Simulation summary

fluorinated (-111) surface of monoclinic ZrO2 with 18.0 F atoms per nm², reaction Zr(C2H5)3* + F* + C2H6(g) → Zr(C2H5)4* + HF(g) at a top Zr atom (originally bonded to 6 F; already out on the surface, 6.4 Å from its lattice site), for a reconstructed variant of the surface, lateral cell area 1.33 nm² / HSE06-D3(BJ)//r2SCAN+rVV10 (remark: not checked against measurements; includes a rearrangement of the surface; the surface has many rebuilt forms, and lower ones may exist; the surface is metastable, as it has a lower form) / ligand uptake energy (negative = exothermic): 2.82 eV
cleavage of the Si-N bond in Si(NH2)2(OH)-NHSiH3 (Si3N4 cluster model) by aqueous HF in the presence of acetic acid, reactants plus 3 explicit H2O, preformed etchant complex conc. 1 M, associative mechanism / r2SCAN-D4/SMD//B3LYP-D4 (remark: this method missed its lab check) / free energy of the adduct INT4 relative to the isolated reactants at 25 °C: -77.4 kJ/mol / Gibbs free energy of the fifth transition state (2 H transfers) relative to the separated reactants at 25 °C: -63.1 kJ/mol / free-energy difference at 25 °C (fifth intermediate, an adduct, minus separated reactants): -94.2 kJ/mol / relative free energy of TS6 (Si-N scission, 25 °C, isolated reactants = 0): -81.4 kJ/mol / Gibbs free energy of the product complex relative to the separated reactants at 25 °C: -118.2 kJ/mol
wurtzite GaN alloyed with Zn and Sn at 12.5% and 12.5% of the cation sites, respectively, cell relaxed to zero stress, single Ga36Zn6Sn6N48 SQS, lowest-energy polarization inversion path found with no imposed uniformity, 48 f.u. / r2SCAN+rVV10 (remark: not checked against measurements) / ferroelectric switching barrier: 107.9 meV per formula unit
O_i point defect near the interface of a-HfO2 on a-InGaZnO4, d = 4.5 Å from interface 2 into a-InGaZnO4, bonding: 2 O (q = +2), 1 In + 2 Zn (q = -2) / TASK (remark: one site in one model; the defect moves or rebonds away from this site; not converged with the cell's size; its depth differs with its charge; the same calculation in HSE06 missed its lab check) / effective Hubbard correlation energy U of the defect at charge -1: 0.18 eV
amorphous InGaZnO4 slab bearing 6.9 OH per square nanometer of surface, band of the skeletal bend at N bonded to two C and Si (mixed with the skeletal bend at SiH2 bonded to N and O; N-Si stretch of SiH2 bonded to N and O; the 2nd highest in wavenumber of 3 such; one mode per cell) at the reacting site before the step O-SiH2(NEt2)* + H2O → O-SiH2(OH)* + HNEt2 (earlier: SiH2(NEt2)2 binds at O-H and loses NEt2 as HNEt2), cell covering 1.2 square nanometres / rev-vdW-DF2 (remark: such values missed their lab check in r2SCAN+rVV10; one small patch, and a learned potential made the glass) / harmonic frequency ω: 401 cm^-1
amorphous oxide of In and Zn in the atomic ratio 5:1, In atom (bonded to 5 O; 2.94 Å from the defect) at interstitial H (charge -1; as a hydroxyl; nearest metals Zn at 2.5 Å, In at 2.7 Å, In at 2.9 Å, In at 2.9 Å and In at 3.1 Å) / HSE06 on r2SCAN geometries (remark: such values missed their lab check, which had only other elements; a learned potential made the glass; it may ionize in a larger cell; metals trap two of the electrons, and in HSE06 such forms are almost never as stable as charge +1; includes a lasting rearrangement of the glass) / C_Q(¹¹⁵In): -224 MHz
a bilayer of GaSe-type GaInS2 (S-Ga-In-S from the bottom) in AbbA BccB stacking, sites lettered from the bottom, anions in capitals / LDA (remark: not checked against measurements) / valence band edge E_v relative to the vacuum above the top surface: -6.519 eV / vacuum-aligned CBM (top-side vacuum reference): -5.056 eV
gaseous Ru(cod)(CO)3, name: tricarbonyl(1,5-cyclooctadiene)ruthenium / G0W0@ωB97X-D3(BJ)//ωB97X-D3(BJ) (remark: not checked against measurements) / ionization energy of occupied level 7, counted from the highest, degenerate levels grouped: 11.4 eV / ionization energy of occupied level 8, counted from the highest, degenerate levels grouped: 11.8 eV / ionization energy of occupied level 9, counted from the highest, degenerate levels grouped: 12.4 eV / ionization energy of occupied level 10, counted from the highest, degenerate levels grouped: 12.6 eV / ionization energy of occupied level 11, counted from the highest, degenerate levels grouped: 12.9 eV / ionization energy of occupied level 12, counted from the highest, degenerate levels grouped: 14.0 eV
gaseous SiMe2(OiPr), name: isopropoxodimethylsilicon / binary-encounter-Bethe (BEB) theory on Hartree-Fock orbitals with an ωB97M-V threshold (remark: this method missed its lab check) / maximum total electron-impact ionization cross section: 18.3 Å²
N dangling bond backed by two Al and one Ga, with the N replaced by S, near the SiO2/polar Al0.25Ga0.75N interfaces, in the Al0.25Ga0.75N, 1.0 Å away from interface 2 with SiO2, nitrogen face (000-1) / HSE06 (remark: one site in one model; the defect moves or rebonds away from this site) / net magnetic moment (spin only) in charge state +2: 0.00 Bohr magnetons / distance from the S atom to its nearest bonded neighbor, O, in the +2 charge state: 1.676 Å / q_IAO(S), charge state +2: 0.36 e
bare Ir(111), ordered monolayer of the carboxylic acid C12H22O2 (R-COOH → RCOO* + ½ H2, R = undec-10-enyl), 3.93 molecules per nm², 1 per cell / rev-vdW-DF2 (remark: not checked against measurements; a thicker slab probably binds a little more strongly) / monolayer formation energy per molecule from the uncoated substrate and the vapor (negative values favorable): -1.57 eV / energy change per unit area on reaction of the gas with the uncoated surface (negative if energy is released): -6.2 eV/nm²
amorphous oxide of In and Ga in the atomic ratio 3:1, Ga atom (bonded to 6 O at 1.87 to 2.17 Å), defect-free, melt-quenched sample 5 / r2SCAN with semicore states (remark: such values missed their lab check; a learned potential made the glass) / ⁷¹Ga NMR quadrupolar coupling parameter C_Q: 14.3 MHz
bare Cu(111) surface, reaction Cl* + AlMe2* → AlMe2Cl (ligand's removal by a reducing agent's fragment; following AlMe2Cl → AlMe2* + Cl*; the grafted Al is bonded to three Cu of the surface), cell cross-section 0.88 nm² parallel to the surface / rev-vdW-DF2//r2SCAN+rVV10 (remark: not checked against measurements) / reaction energy to the separated products: 0.79 eV / surface reaction energy excluding product desorption: -0.19 eV / desorption energy of the gas-phase product: 0.97 eV
c-boron arsenide, Cr atom occupying a B lattice site, charge-state-specific ground-state geometry / HSE06 (remark: not checked against measurements) / relaxation volume of the defect with charge +1, electron chemical potential at the VBM: 15.9 Å³ / charge-state +1 relaxation volume, Fermi level pinned to the conduction band edge: 14.9 Å³ / sensitivity of the defect formation energy to biaxial tensile strain in the (001) plane, charge state +1, electron chemical potential at the VBM: -220 meV/% / dE^f/dε under [110] uniaxial tension, charge state +1, E_F = E_V: -108 meV/%
amorphous oxide of In and Zn in the atomic ratio 1:2, 17 O atoms (those within 4 Å of the defect) at an O vacancy holding two H (charge 0; as two H on metals; the missing O was bonded to 1 In and 3 Zn; nearest metals Zn at 1.8 Å, In at 1.8 Å, Zn at 2.2 Å, Zn at 2.7 Å and In at 3.2 Å) / r²SCAN (remark: not checked against measurements; a learned potential made the glass) / initial-state contribution to the mean oxygen 1s binding-energy shift from the same atoms in the absence of the defect: -0.09 eV
dangling bond of C3≡Si• type near the SiO2/4H-SiC(1-100) interface, 0.2 Å into the 4H-SiC from interface 1, total charge 0, reaction: Si• + H2O → Si-OH + H / HISS + transition-state theory with a kT/h prefactor (remark: one path at one site in one model; the products have a lower arrangement; not checked against measurements) / log10 of the reverse-reaction rate per second with zero-point vibrational energy correction, 125 °C: 2.0 / log10 of the reverse-reaction rate per second with zero-point vibrational energy correction, 400 °C: 6.7